Computed values

Q: What does rev-vdW-DF2//r2SCAN+rVV10 give for the reaction OH(surface) + HCl(g) → Cl(surface) + H2O(g) on Cl-substituted OH/Si(111) (one OH atop each outermost Si, 7.8 OH per nm² replaced) (1.15 nm² cell) (remark: r2SCAN+rVV10 missed its lab check on metals)?
A: The mean ΔE_rxn from zero up to this coverage is -0.15 eV and the mean energy of reaction for raising the coverage from 5.2 per nm² to this value is -0.11 eV.

Task: estimate the rev-vdW-DF2//r2SCAN+rVV10 result for the reaction O(g) → O(surface) on Ge(100)-(2×1), with one H on each dimer atom, after adsorbing 12.5 O per nm² (1.28 nm² cell) (remark: r2SCAN+rVV10 missed its lab check on metals; a rebuilt layer, which a real surface needn't reach).
Answer: mean ΔE_rxn from zero up to this coverage -5.72 eV

Task: estimate the RPBE//r2SCAN+rVV10 result for the reaction H2O(g) → O(surface) + H2(g) on rearranged form of bare C54-TiSi₂(001), after adsorbing 0.6 O per nm² (1.57 nm² cell) (remark: not checked against measurements; a rebuilt layer, which a real surface needn't reach).
Answer: mean ΔE_rxn from zero up to this coverage -1.45 eV

Q: What does HSE06//r2SCAN+rVV10 give for the reaction H(g) → H(surface) on initially bare rutile SnO2(110), after adsorbing 3.1 H per nm² (1.29 nm² cell) (remark: not checked against measurements; a rebuilt layer, which a real surface needn't reach; electrons probably enter the slab's conduction band, so it's sensitive to the cell and method; sensitive to the slab's thickness)?
A: The mean ΔE_rxn from zero up to this coverage is -3.21 eV.

Q: What does rev-vdW-DF2//r2SCAN+rVV10 give for the reaction 1/2 H2(g) → H(surface) on H adsorbed on clean GaN(101̄0), coverage 6.1 nm⁻² (0.99 nm² cell) (remark: not checked against measurements)?
A: The mean ΔE_rxn from zero up to this coverage is -0.88 eV and the mean energy of reaction for raising the coverage from 4.1 per nm² to this value is -0.80 eV.

Task: estimate the r2SCAN+rVV10 result for the reaction H(surface) + 1/2 F2(g) → F(surface) + 1/2 H2(g) on 4H-SiC(0001̄)–H (one H per topmost C) after F substitution at 6.1 sites per nm² (0.98 nm² cell) (remark: this method missed its lab check on metals; a rebuilt layer, which a real surface needn't reach; on the hexagonally stacked one of this polytype's two terraces).
Answer: mean ΔE_rxn from zero up to this coverage -2.27 eV

Task: estimate the r2SCAN+rVV10 result for the reaction NH3(g) → N(surface) + 3/2 H2(g) on ruthenium (101̄0) surface, bare before adsorption, with 6.5 × 10¹⁴ N atoms/cm² adsorbed (0.92 nm² cell) (remark: this method missed its lab check; r2SCAN+rVV10's magnetism here may be an artefact).
Answer: mean ΔE_rxn from zero up to this coverage 0.27 eV

Q: What does RPBE//r2SCAN+rVV10 give for the reaction HI(g) → I(surface) + 1/2 H2(g) on rhodium (111) surface, bare before adsorption, with 1.3 × 10¹⁴ I atoms/cm² adsorbed (0.75 nm² cell) (remark: r2SCAN+rVV10 missed its lab check; its electronic state is in doubt; r2SCAN+rVV10's magnetism here may be an artefact)?
A: The mean ΔE_rxn from zero up to this coverage is -1.58 eV.